SnSi2(110) surface in I4/mmm, 7.1 Å film by GGA-PBEsol → E_vac − EF 3.92 eV
ordered AlAs0.5P0.5 in P-4m2 by MS2 → ΔE_mix vs. F-43m AlAs and F-43m AlP 8.012 meV atom⁻¹
ordered Hf0.5Ti0.5Si in Pmc2_1 by vdW-DF-cx → electronic DOS in a window of about ±0.2 eV centered on the Fermi energy 0.266 states/eV per atom
TiSnSi2O8 in P3m1 by GGA-PBEsol → average electron effective mass 1.00 mₑ